First-principles data

Rb2TeO3 (No. 150) ((0001) biaxial strain, ε = -0.75%) was studied in r2SCAN, where its lowest optical phonon frequency at Γ (imaginary shown as negative) equals 61.53 1/cm.
C14 Laves phase KNa2 was studied in PET-OMAD-S (machine-learned potential), where its lowest optical phonon frequency at Γ (imaginary shown as negative) equals 32.28 1/cm.